DFT results

PBEsol+DMFT run on Mo2Co5Rh (Amm2) finished: largest persistent d-electron local moment in the paramagnet = 0.294 Bohr magnetons, maximum equal-time d-shell moment = 1.773 Bohr magnetons, quasiparticle mass enhancement = 1.530